DFT results

According to HISS, self-trapped holes (a peroxide at charge +2) in amorphous Ga-Zn oxide (Ga:Zn = 1:5) (on atoms within a few Å of an O site at the VBM, initial bond lengths O–Ga 1.89 Å and O–Zn 2.02, 2.08, 2.16 Å) (remark: a learned potential made the glass; not checked against measurements, and a related check on crystals missed; a single hole may be bound too weakly; one site in one model; includes a lasting rearrangement of the glass; a lower form of another sort isn't counted) has an effective two-electron correlation energy (U_eff) of -1.92 eV.
According to HSE06+D3(BJ), a tungsten vacancy near the interface of amorphous HfO2 on monolayer WSe2 (3.2 Å from interface 1 on the monolayer WSe2 side, 6-fold Se-coordinated site) (remark: one site in one model; the carrier is trapped on other atoms nearby; not converged with the cell's size; a broken-symmetry spin state; this method missed its lab check) has an effective correlation energy U for defect charge q = -3 of -0.29 eV.
According to r²SCAN, extra Si atom at an interstitial site near the SiO2/Si3N4 interface (a-Si3N4, 2.3 Å from interface 1, bonding 2 N (charge +2) / 1 N + 3 Si (charge -2)) (remark: one site in one model; includes a wider rearrangement of the stack; the defect moves or rebonds away from this site; not converged with the cell's size; the same calculation in HSE06 missed its lab check) has an effective correlation energy U for defect charge q = -1 of 0.16 eV.
At the TASK level, a missing arsenic atom near the interface of Al0.25Ga0.75As coherently grown on GaAs(001) (0.7-Å depth into GaAs relative to interface 1, bonded to 4 Ga atoms) (remark: one site in one model; the defect moves or rebonds away from this site; not converged with the cell's size; the same calculation in HSE06 missed its lab check) shows an effective correlation energy U for defect charge q = -1 of 0.44 eV and an effective correlation energy U for defect charge q = -2 of -0.43 eV.
At the r²SCAN level, a germanium vacancy (V_Ge) in the vicinity of the Ge(001)-GeO2 interface (0.9 Å into the Ge from interface 1, at a site bonded to 2 Ge + 2 O) (remark: one site in one model; the defect moves or rebonds away from this site; includes a wider rearrangement of the stack; the carrier is trapped on other atoms nearby; not converged with the cell's size; the same calculation in HSE06 missed its lab check) shows an effective correlation energy U for defect charge q = -1 of -0.59 eV.
According to HISS, a Ga vacancy near the interface of Si3N4 on the polar faces of Al0.25Ga0.75N (3.2 Å deep in Al0.25Ga0.75N, measured from interface 1 (metal-polar (0001) face of Al0.25Ga0.75N against Si3N4), 4 N neighbours) (remark: one site in one model; the defect moves or rebonds away from this site; includes a wider rearrangement of the stack; a broken-symmetry spin state; the same calculation in HSE06 missed its lab check) has an effective correlation energy U for defect charge q = +2 of -1.04 eV and an effective correlation energy U for defect charge q = +1 of 0.92 eV.
According to r²SCAN, the C_Si defect near the polar-face SiO2/4H-SiC interface (a-SiO2/4H-SiC(000-1) C-face, interface 2, 5.2 Å into the a-SiO2, site bonded to 4 O) (remark: one site in one model; not converged with the cell's size; the same calculation in HSE06 missed its lab check) has an effective correlation energy U for defect charge q = -1 of -2.61 eV.
At the r²SCAN level, a missing oxygen atom near the interface of o-HfO2(100) on a-SiO2 (z = 0.6 Å into a-SiO2 (z = 0 at interface 1), bonding neighbors: 1 Hf, 1 Si) (remark: one site in one model; the same calculation in HSE06 missed its lab check) shows an effective correlation energy U for defect charge q = +1 of -1.23 eV and an effective correlation energy U for defect charge q = 0 of 2.74 eV.
At the TASK level, O-vacancy defect near the interface between Al2SiO5 and GaN(0001) (4.0 Å deep in amorphous Al2SiO5, from the Ga-face GaN(0001) interface (no. 1), at a site with bonds to 2 Al and 1 Si) (remark: one site in one model; a nearby site is lower; a lower state of another sort isn't counted; includes a wider rearrangement of the stack; a lower structure may be missing; the same calculation in HSE06 missed its lab check) shows an effective correlation energy U for defect charge q = +1 of -0.85 eV.
At the HSE06 level, O_i defect in amorphous In-Ga oxide, cation ratio In:Ga = 1:1 (site hosting a peroxo group at defect charge 0, one O having Ga and In neighbors at 2.00 and 2.16 Å respectively, its partner three In at 2.22, 2.34 and 2.53 Å) (remark: a learned potential made the glass; not checked against measurements, and a related check on crystals missed; a single hole may be bound too weakly; one site in one model; includes a lasting rearrangement of the glass) shows an effective two-electron correlation energy (U_eff) of -1.23 eV.
At the HSE06 level, the N dopant at the O site of amorphous In-Ga-O with cation ratio In:Ga = 1:5 (3-fold O site, pre-defect bonds to Ga of 1.84/1.85/2.14 Å) (remark: a learned potential made the glass; not checked against measurements, and a related check on crystals missed; a single hole may be bound too weakly; one site in one model) shows an effective two-electron correlation energy (U_eff) of 0.39 eV.
At the HISS level, nitrogen on the oxygen site near the interface of a-Al2O3 on a-InGaZnO4 (2-coordinated site (all Al) in amorphous Al2O3, 2.6 Å away from interface 2) (remark: one site in one model; its depth differs with its charge; the same calculation in HSE06 missed its lab check) shows an effective correlation energy U for defect charge q = 0 of 1.02 eV.